DFT-LDA predicts that the PtTe5(100) surface (P2/m) (20.4 Å film) has a theoretical band gap of 0.0 eV.